First-principles data

PET-OMat-S+D3(BJ) (machine-learned potential) predicts that SrVI₄ in P2/m has an energy of formation of -1.3 eV per atom. HSE06 gives Nb₂V₂Cr₆CoNi in P2/m an energy of formation of 0.7 eV per atom. MACE-MPA-0 (machine-learned potential) predicts that ZrNi₃Ge₂Si₂ in Pm has an energy of formation of -0.4 eV per atom. HSE06 predicts that BeAg₂SiTe₄ in I4̄2m (remark: doubtful: it includes the strain energy of another functional's geometry) has an energy of formation of -0.2 eV per atom. PET-MAD-S 1.6 (machine-learned potential) gives PbCd₄S₅ in Imm2 an energy of formation of -0.7 eV per atom. r²SCAN+rVV10 predicts that H4CdO2F2 in C2/m has an energy of formation of -1.5 eV per atom. PET-OMat-S (machine-learned potential) predicts that SrLa₂Zn₃Ag₃ in P6̄2m has an energy of formation of -0.3 eV per atom. r²SCAN predicts that FrCsMnF₅ in Pmmm has an energy of formation of -3.0 eV per atom.